According to HSE06, a Ge3≡Ge• dangling bond near the Al₂O₃/Ge(001) interface (0.3 Å below the upper Al₂O₃/Ge(001) interface (interface 1), in the Ge) (remark: one site in one model; one charge is only metastable; includes a wider rearrangement of the stack; this method failed its lab check on Si and SiC) has a transition level above valence band of Ge (+1/-1) of 0.88 eV.

At the HSE06 level, near-interface O vacancy in GeO₂/Ge(001) (at a depth of 3.5 Å in amorphous GeO₂ from interface 2, 2-fold coordinated by Ge) (remark: one site in one model; one charge is only metastable; this method missed its lab check) shows a transition level above valence band of Ge (+2/+1) of -0.42 eV, a transition level below conduction band of Ge (+2/+1) of 1.08 eV, a transition level above valence band of amorphous GeO2 (+2/+1) of 2.85 eV, a transition level below conduction band of amorphous GeO2 (+2/+1) of 2.34 eV, a transition level above valence band of Ge (+2/0) of -0.69 eV and a transition level below conduction band of Ge (+2/0) of 1.36 eV.

According to HISS, Ge dangling-bond defect of the Ge_2O≡Ge type near the interface of SiO₂ on Ge(001) (0.6 Å on the germanium side of interface no. 1) (remark: one site in one model; the same calculation in HSE06 failed its lab check on Si and SiC) has a transition level above valence band of Ge (+1/-1) of 0.29 eV.